r²SCAN gives an O atom (bonded to 2 In, 1 Ga and 1 Zn; 3.13 Å from the defect) at an O vacancy (charge +2; the missing O was bonded to 2 In and 1 Zn; nearest metals In at 2.2 Å, Zn at 2.3 Å, In at 2.4 Å, Ga at 3.2 Å and In at 3.5 Å) in amorphous InGaZnO4 of low density (4.75 g/cm³) (remark: not checked against measurements; a learned potential made the glass; includes a lasting rearrangement of the glass; without the cell's charged background, about 0.2 eV higher per unit of positive charge; with the core hole its sign may differ) an O 1s binding energy shift without final-state effects, relative to the O average in the defect-free film of 0.08 eV and an initial-state oxygen 1s core-electron binding energy minus that of the same atom without the defect of 0.19 eV.